Computed values

| Formula | Symmetry | Theory | Result |
|---|---|---|---|
| Mn2PdI6 (manganese palladium iodide) | P-31m, No. 162 | r²SCAN+U+rVV10 | size of the spin moment per manganese atom with spin-orbit interaction included 4.62 μ_B; size of the spin moment per palladium atom with spin-orbit interaction included 0.93 μ_B |
| K2UBr4Cl2 | C2/m, No. 12 | r²SCAN+U | first-neighbor distance r(U–Cl) 2.61 Å; first-neighbor distance r(U–Br) 2.80 Å; first-neighbor distance r(K–Cl) 3.16 Å |
| Ti2PtAl intermetallic | P4/mmm, No. 123 | r2SCAN | logarithmic volume derivative of the magnetic moment 0.93; bulk modulus under hydrostatic loading 160 GPa |
| La3MgZn intermetallic | Cmcm, No. 63 | r2SCAN | E_form -0.2 eV atom⁻¹ |
| Cr2FePd9 intermetallic | P4/mmm, No. 123 | r2SCAN | average volume per atom 15 Å^3/atom |
| TiFeRuRh intermetallic | F-43m, No. 216 | r2SCAN | average partial charge on titanium by Bader partitioning 1.50 e; average partial charge on iron by Bader partitioning 0.52 e; average partial charge on ruthenium by Bader partitioning -0.94 e; average partial charge on rhodium by Bader partitioning -1.08 e |
| Ta12Sn3As (tantalum tin arsenide) | Pmmm, No. 47 | r2SCAN | unscreened intraband plasma energy 3.22 eV; minimum unscreened plasma energy over polarizations 3.15 eV; lowest volume plasmon energy Ep 19.90 eV; absorptance averaged over the solar spectrum in the opaque limit 43 %; VLT (10 nm film) 17 %; spectral width of the indefinite-permittivity range 0.00 eV |
| KZn4As3 (potassium zinc arsenide) | R-3m, No. 166 | r2SCAN | hole effective mass mh* in the (001) plane 0.33 m_0; hole eff. mass (c direction) 2.1 m_0 |
| FeP3 (iron phosphide) | P-1, No. 2 | r2SCAN | energy spacing of the two uppermost valence bands 0.11 eV |
| HfBi2 | I4/mcm | r²SCAN+rVV10 | reflection dip wavelength λ_dip 700 nm; reflectivity at the dip wavelength 53 % |
| Sr2LaGa11O20 (strontium lanthanum gallium oxide) | Cm, No. 8 | HSE06 | theoretical minimum direct band gap 4.60 eV; theoretical electronic band gap Eg with SOC included 4.56 eV |
| Na2BiNpSe4 (sodium bismuth neptunium selenide) | P2/m, No. 10 | r²SCAN+rVV10 shifted to the HSE06 gap | zero-frequency electronic refractive index 2.70; ε_inf 7.27; n at 589 nm 3.07; optical birefringence (λ → ∞) 0.281; 589 nm birefringence 0.683; optical absorption edge at 1 μm⁻¹ (direct transitions only) 2.15 eV |
| WMnB (tungsten manganese boride) | Pmma, No. 51 | r2SCAN | W 5d orbital occupancy per atom 4.9; DOS-weighted average of E − EF over occupied W 5d states -3.64 eV; Mn 3d orbital occupancy per atom 5.8; DOS-weighted average of E − EF over occupied Mn 3d states -2.47 eV; B 2p orbital occupancy per atom 2.7; DOS-weighted average of E − EF over occupied B 2p states -4.74 eV |
| TlRuOCl4 | C2/m, No. 12 | r²SCAN+rVV10 | DOS at EF with SOC 0.21 per eV per atom |
| Sr3In2Sn9 intermetallic | Immm, No. 71 | r2SCAN | real part of the dielectric constant at a wavelength of 633 nm -12; imaginary part of the relative permittivity at 633 nm 27 |
| MnTl2SnPo4 | I-42m, No. 121 | r²SCAN+rVV10 | tin electric field gradient (Vzz) 1.22 ×10²¹ V/m²; asymmetry parameter η of the Sn EFG tensor 0.00; polonium electric field gradient (Vzz) 95.6 ×10²¹ V/m²; asymmetry parameter η of the Po EFG tensor 0.09 |